Computed values

formula	space group	method	remark	maximum zone-center phonon frequency (no LO-TO splitting) [cm-1]
In₄NPAs₂	No. 156	r²SCAN	without LO-TO splitting	499